First-principles data

Compound & Symmetry & System & Method & Remark & Result \\
\hline
hydrogenated amorphous silicon carbonitride (a-SiCN:H, 39 at.% H, Si₃₆N₂₂C₂₈H₅₄ cell) & - & reaction Si-C + H2O → Si-OH + H-C of one molecule with one Si-C bond, attack on Si bonded to 3 N and 1 C, cleaving one typical 1.89 Å bond to C that carries 2 H and 2 Si, at 107°, 110° and 115° to that bond & r2SCAN+rVV10 & this method missed its lab check on reaction energies; the glass is a bond-switching model & Gibbs free energy of reaction at 25 °C with each gas at 1 bar 0.72 eV; Gibbs free energy of reaction at 400 °C with each gas at 1 bar 1.34 eV; Gibbs free energy of reaction at 900 °C with each gas at 1 bar 2.13 eV \\
ZrAl₃ & I4/mmm, #139 & randomly located aluminum vacancy defects (V_Al), D0_23 structure, 12.0 defects per 100 lattice sites, i.e. 16% of the Al sublattice & r2SCAN on PBEsol geometries & a cell changed shape, which a film might not allow; not fully relaxed & DOS at E_F 0.43 states/(eV atom) \\
Zn-Ti co-doped wurtzite AlN with 8.33% Zn and 8.33% Ti on the cation sites & - & (0001) film, -2% epitaxial strain, one Al₄₀Zn₄Ti₄N₄₈ SQS supercell, single-domain state & GGA-PBEsol & not checked against measurements & C11 376 GPa; C12 165 GPa; C13 120 GPa; C33 360 GPa; C44 90 GPa \\
the first intermediate in the aqueous cleavage of the Si-N bond of Si(NH2)2-NH in the ring Si(NH2)2NH(SiH2NH)2 (a cluster model of silicon nitride) by acid hydrolysis with H3O⁺ & - & 3 further explicit waters, etchant at 1 mol/L, associative path; at this point: adduct & B3LYP-D4/C-PCM & - & Si-N bond distance (bond to the leaving group) 1.760 angstrom; silicon–oxygen distance in the new bond 1.907 angstrom; angle between the newly formed bond and the leaving-group bond 88 ° \\
H interstitial in an amorphous In-Ga mixed oxide (In:Ga = 1:2 by moles of metal) & - & charge state q = +1, hydroxyl with r(O–In) = 2.22, 2.24, 2.35 Å and r(H···O) = 1.84 Å to the next O & r²SCAN & a learned potential made the glass; this method's wavenumbers just missed their lab check & calculated harmonic O-H stretch frequency 3355 cm^-1; r(O–H) 0.984 angstrom; Bader charge of H 0.60 e \\
bare Co(0001) & - & reaction [C4H9S]* + MoO2Cl2 → Cl* + [C4H9S]MoO2Cl at a full inhibitor layer of butanethiol (bound by BuSH → C4H9S* + ½ H2; 6.1 per nm²), 1.47 nm² cell, gas at 10 Pa & transition-state theory on rev-vdW-DF2//r2SCAN+rVV10 & not checked against measurements; from a constrained structure, not a true saddle; the top may be a constrained point on the way into the layer; with estimated vibrations & Arrhenius activation energy of the reaction from the adsorbed state at 400 °C 2.86 eV; decadic logarithm of the rate coefficient in s⁻¹ for reaction out of the adsorbed state at 400 °C -9.3; lg(k_rev/s⁻¹), T = 400 °C 1.8; log10 of the fraction of impinging molecules that react at 400 °C -23.4 \\
Cu2Al3 & P-3m1 & jump of one host Cu atom into a neighboring Cu vacancy, 4.14 Å jump with fractional vector 0.33, 0.67, -0.68 & RPBE & not checked against measurements; the jump passes through an intermediate minimum & saddle-point energy relative to the initial state 1.31 eV \\
sapphire (Al₂O₃) & - & Al-site Be (BeAl), q = +3, Be displaced from the lattice site, without electron-phonon scattering, isotropic average & r2SCAN + T-matrix and Boltzmann transport & this method missed its lab check on dopants that give free carriers; the defect's scattering is probably a little low & lattice thermal conductivity at 300 K for a defect concentration of 1 × 10¹⁷ cm⁻³ 39.5 W/m·K; phonon heat conductivity for 1 × 10¹⁸ defects per cubic centimetre at 300 K 39.3 W/m·K; κ_ph (T = 300 K, n_def = 1 × 10¹⁹ cm⁻³) 37.9 W/m·K; lattice thermal conductivity κ_L (300 K, 1e20 defects/cm³) 29.1 W/m·K; κ_L at 300 K with 1 × 10²¹ defects/cm³ 14.1 W/m·K \\
the aqueous equilibrium [PtCl(OH)5]²⁻ + Cl⁻ + H⁺ ⇌ [PtCl2(OH)4]²⁻ + H2O & - & - & r2SCAN-D4/SMD//B3LYP-D4 with no outer waters and a literature proton hydration energy & not checked against measurements, and ωB97M-V/SMD's mean absolute error on binding constants is 8.1 log units & log10(K_eq) at T = 25 °C 15.5 \\
WAs₂ & C2/m, #12 & r²SCAN geometry, b < c < a setting & LAK + Boltzmann transport with a constant mean free path & the same calculation in r2SCAN missed its lab check; so anisotropic that a polycrystal's value can lie far from the mean & Hall carrier density at 295 K from the absolute value of the average Hall coefficient 4.84 ×10²² cm⁻³; ratio of Hall mobility to mean free path (in nm) at 295 K 0.513 cm²/Vs \\
Pca2₁ Hf₀.₅Zr₀.₅O₂ with 6.25% Sm on cation sites, compensated by vacancies on 1.56% of O sites & - & no applied stress, random alloy modelled by one Hf₁₅Zr₁₅Sm₂O₆₃ SQS, single-domain, axis convention: 1 the longest axis, 3 parallel to P on the fluorite-referenced branch & r2SCAN+rVV10 & not checked against measurements & d33 -2.8 pm/V; d31 -1.9 pm/V; d32 -2.9 pm/V; d15 -2.7 pm/V; d24 7.5 pm/V; clamped-film piezoelectric coefficient d33,f along c -4.37 pm/V \\
monoclinic ZrO₂ & - & Zr-site Ru (RuZr), total magnetic moment 0 μB for q = -2 and 1 μB for q = -3 & DD-r2SCAN & a lower electronic state was found; one charge is never the lowest (negative U); such values missed their lab check & vertical optical transition energy for electron ionization at q = -3 3.09 eV \\